First-principles data

Task: estimate the rev-vdW-DF2 result for SiH* on NiSi(010) (Ni/Si termination, cell with b < a < c) (remark: this method missed its lab check).
Answer: formation energy relative to SiH4(g) and H2(g) -0.85 eV

Q: What does DD-RSH-CAM give for Co on Mo's site in 3R-MoS2 (R3m) (remark: less sure for a partly filled d or f shell; this method missed its lab check)?
A: The acceptor ionization energy (0/-1) is 0.31 eV, the Ec − ε(0/-1) is 1.07 eV, the ε(-1/-2) − Ev is 0.84 eV and the Ec − ε(-1/-2) is 0.55 eV.

Q: What does ωB97M-V//ωB97X-D3(BJ) give for gaseous IrF3Cl (name: chlorotrifluoroiridium) (remark: not checked against measurements)?
A: The vertical IE is 12.01 eV, the VEA is 4.22 eV, the adiabatic electron affinity (EA_a) is 4.47 eV and the vertical detachment energy (VDE) of the anion is 4.73 eV.

Q: What does HSE06 on r2SCAN geometries give for an O atom (bonded to 2 Ga and 1 Zn; 3.13 Å from the defect) at an O vacancy holding one H (charge -1; as H on metal; the missing O was bonded to 2 In and 1 Ga; nearest metals Ga at 1.8 Å, In at 1.8 Å, In at 2.0 Å, Ga at 3.2 Å and Ga at 3.2 Å) in amorphous mixed oxide of indium, gallium and zinc in the atomic proportions 1:3:2 (remark: such values missed their lab check; a learned potential made the glass; it may ionize in a larger cell; metals trap two of the electrons, and in HSE06 such forms are almost never as stable as charge +1)?
A: The ¹⁷O quadrupolar coupling constant C_Q is 4.99 MHz.